Simulation summary

compound & space group & case & method & calculated lowest direct band-gap energy E_dir [eV] & total energy per atom referenced to zero strain [meV atom⁻¹] & longitudinal stress in uniaxial tension (+) or compression (−) [GPa] \\
\hline
MgCdSn2P2As2 & P1 & +3% uniaxial strain along [100] & HSE06 & 1.114 & 3.935 & 1.638 \\